Simulation summary

When MnRuAs4 (No. 18) is calculated with DFT (r2SCAN), the ρ_calc is 7.25 g/cc, the energy above the lowest-energy combination of other phases is 24 meV/atom and the atomisation energy per atom is 3.84 eV/atom.

When InIrO4 (Cmmm) is calculated with DFT (r2SCAN), the calculated direct gap Eg^dir is 0.57 eV.